DFT results

compound & symmetry & case & theory & result \\
\hline
Y2CuNi3Ge4 & P-4m2 & - & PBEsol & N(E) within ~0.4 eV of E$_F$ 0.454 states/eV per atom \\
MnSn$_2$ & I4/mcm, no. 140 & point defect Lu$_{Sn}$, substitution level 1/16 & r2SCAN & N(E) within ~0.4 eV of E$_F$ 0.576 states/eV per atom; spin polarisation of the electronic states near the Fermi level -30.82 %; total spin moment per cell 27.52 Bohr magnetons; largest local spin magnetic moment μ$_{spin}$ 3.820 Bohr magnetons \\
Ta$_{10}$Nb & C2/m, no. 12 & - & r²SCAN+SOC & N(E) within ~0.4 eV of E$_F$ 1.305 states/eV per atom \\
Co$_2$Ni$_6$SiGe$_3$ & Pm, no. 6 & - & PBEsol & N(E) within ~0.4 eV of E$_F$ 0.625 states/eV per atom \\
La$_3$Ni$_2$Au$_2$ & P$\bar{1}$, no. 2 & - & SCAN+rVV10 & N(E) within ~0.4 eV of E$_F$ 0.707 states/eV per atom \\
BaPdP & P2$_1$3, no. 198 & point defect B$_{P}$, substitution level 1/16 & r²SCAN+D3(BJ)+SOC & N(E) within ~0.4 eV of E$_F$ 0.408 states/eV per atom \\
Ru$_2$PdNiGe$_4$ & Pm, no. 6 & - & WC & N(E) within ~0.4 eV of E$_F$ 0.400 states/eV per atom \\
Hf2NbPd9 & P4/mmm & Ti substituting for Hf, 1 in 4 & HSE06 & N(E) within ~0.4 eV of E$_F$ 0.302 states/eV per atom; spin polarisation of the electronic states near the Fermi level 38.51 %; total spin moment per cell 2.387 Bohr magnetons; largest local spin magnetic moment μ$_{spin}$ 1.316 Bohr magnetons \\
Pd$_3$Ag$_{13}$ & Amm2, no. 38 & point defect Li$_{Pd}$ (next to 11 Ag and 1 Pd), substitution level 1/6 & r²SCAN+D3(BJ) & N(E) within ~0.4 eV of E$_F$ 0.250 states/eV per atom \\
In$_5$Al$_2$N$_3$As$_4$ & R3m, no. 160 & point defect P$_{As}$ (site 4 of 4), 8.33% P substitution & HSE06 & N(E) within ~0.4 eV of E$_F$ 0.057 states/eV per atom \\
TaCrP & P$\bar{6}$2m, no. 189 & - & LDA (VWN) & N(E) within ~0.4 eV of E$_F$ 0.784 states/eV per atom; largest local spin magnetic moment μ$_{spin}$ 0.010 Bohr magnetons \\
SrMg$_9$Y$_2$ & C2/m, no. 12 & point defect Ca$_{Mg}$ (site 2 of 3), substitution level 1/27 & optPBE-vdW & N(E) within ~0.4 eV of E$_F$ 0.856 states/eV per atom \\